Computed values

r2SCAN+rVV10 predicts that triclinic RhClF8 (P-1) has a nearest neighbours (Cl–F) of 1.60 Å and a nearest neighbours (Rh–F) of 1.83 Å.
r2SCAN+rVV10 gives orthorhombic RbNp2Cl7 (Cmmm) a nearest neighbours (Np–Cl) of 2.74 Å and a nearest neighbours (Rb–Cl) of 3.68 Å.
r²SCAN gives rhombohedral ThHfFe2H6 (R-3m) a nearest neighbours (Fe–H) of 1.59 Å, a nearest neighbours (Hf–H) of 2.07 Å and a nearest neighbours (Th–H) of 2.44 Å.
r²SCAN gives La2Ni12P7 (P-6) a nearest neighbours (Ni–P) of 2.12 Å and a nearest neighbours (La–P) of 2.96 Å.
r2SCAN+U predicts that tetragonal barium manganese fluoride (I4/mcm) has a nearest neighbours (Mn–F) of 2.05 Å and a nearest neighbours (Ba–F) of 2.65 Å.
r2SCAN+rVV10 gives orthorhombic CsC2N2I3 (Pmmn) a nearest neighbours (C–N) of 1.16 Å, a nearest neighbours (C–I) of 2.05 Å, a nearest neighbours (Cs–N) of 3.14 Å and a nearest neighbours (I–I) of 3.26 Å.
r2SCAN+rVV10 predicts that Na4Y3BiTe8 (R-3m) has a nearest neighbours (Y–Te) of 3.09 Å, a nearest neighbours (Bi–Te) of 3.12 Å and a nearest neighbours (Na–Te) of 3.19 Å.
r²SCAN predicts that orthorhombic Ca3Mg4Au4 (Immm) has a nearest neighbours (Mg–Au) of 2.74 Å and a nearest neighbours (Ca–Au) of 3.14 Å.
r²SCAN predicts that tetragonal TaNb2As (I-4) has a nearest neighbours (Nb–As) of 2.61 Å and a nearest neighbours (Ta–As) of 2.62 Å.
r²SCAN gives orthorhombic CaEuRh2In4 (Amm2) a nearest neighbours (Rh–In) of 2.76 Å, a nearest neighbours (Ca–Rh) of 2.91 Å and a nearest neighbours (Eu–Rh) of 2.91 Å.
r²SCAN gives monoclinic Fe2Sb3As (Pm) a nearest neighbours (Fe–As) of 2.39 Å and a nearest neighbours (Fe–Sb) of 2.54 Å.
r²SCAN predicts that Ti3RhPd2 (Pmmm) has a nearest neighbours (Ti–Rh) of 2.70 Å, a nearest neighbours (Ti–Ti) of 2.70 Å and a nearest neighbours (Ti–Pd) of 2.74 Å.